Calculations on the reaction HCOOH* → HCO* + OH* on Ru(10-15) precovered with 1.8 PhEt per nm² (1.69 nm² cell, PhEt: ethylbenzene) with harmonic transition-state theory on rev-vdW-DF2 (remark: this method missed its lab check on clean surfaces' barriers; any barrier to entering the layer is left out) yield a log10 γ (reaction probability per gas-phase collision with the surface, no blocking by the layer, 300 °C) of 0.0.

With harmonic transition-state theory on r2SCAN+rVV10//rev-vdW-DF2, we obtain for H stripping from AlH3(N(CH3)3)* to AlH2(N(CH3)3)* + H* on Rh(111) precovered with 6.0 Cl per nm² (1.01 nm² of surface per periodic cell) (remark: the same calculation in rev-vdW-DF2 missed its lab check on clean surfaces' barriers; the saddle has no imaginary mode on a rigid slab; the saddle is mainly another motion than the bond's breaking; the slab's lower magnetic state isn't used; may be too fast, as any rise to the separated fragments isn't counted) a log10 γ (reaction probability per gas-phase collision with the surface, no blocking by the layer, 300 °C) of 0.0.

With harmonic transition-state theory on r2SCAN+rVV10//rev-vdW-DF2, we obtain for the reaction Ir(MeCp)(cod)* → Ir(cyclo[CCH2CH2CHCHCH2CH2CH])(MeCp)* + H* on Ir(211) precovered with 5.5 H per nm² (1.82 nm² cell, cod: 1,5-cyclooctadiene) (remark: the same calculation in rev-vdW-DF2 missed its lab check on clean surfaces' barriers; the barrier may be far too high, as the path may not begin at the reactant's lowest pose; any barrier to entering the layer is left out; may be too fast, as any rise to the separated fragments isn't counted) a log10 γ (reaction probability per gas-phase collision with the surface, no blocking by the layer, 300 °C) of 0.0.

With harmonic transition-state theory on optB88-vdW//rev-vdW-DF2, we obtain for HCOOH* → COOH* + H* on Cp-precovered Mo(321) (2.4 Cp/nm²) (1.67 nm² of surface per periodic cell) (remark: the same calculation in rev-vdW-DF2 missed its lab check on clean surfaces' barriers; the layer has a lower arrangement that the search missed; the barrier may be far too high, as the path may not begin at the reactant's lowest pose; any barrier to entering the layer is left out) a log10 γ (reaction probability per gas-phase collision with the surface, no blocking by the layer, 300 °C) of 0.0.

With harmonic transition-state theory on rev-vdW-DF2, we obtain for the reaction SiH3CH3* → CH3* + SiH3* on Si-terminated tetragonal MoSi2(112) precovered with 6.5 CH3 per nm² (1.24 nm² of surface per periodic cell) (remark: this method missed its lab check on clean surfaces' barriers; the layer has a lower arrangement that the search missed; the barrier may be far too high, as the path may not begin at the reactant's lowest pose; the surface itself rearranges; counts from the reactant's rearranged layer; the top may be too high, as its layer is in a higher form than the reactant's; may include a further rebuilding of the surface) a log10 γ (reaction probability per gas-phase collision with the surface, no blocking by the layer, 300 °C) of -27.5.

With harmonic transition-state theory on RPBE//rev-vdW-DF2, we obtain for the reaction Co(acac)2* → Co(acac)* + acac* on Co/Si-terminated CoSi(100) precovered with 14.1 Si per nm² (1.56 nm² cell, acac: acetylacetonate) (remark: the surface itself rearranges; DFT didn't follow the whole path; may be too fast, as any rise to the separated fragments isn't counted) a log10 of the reactive sticking coefficient at 300 °C of -14.2.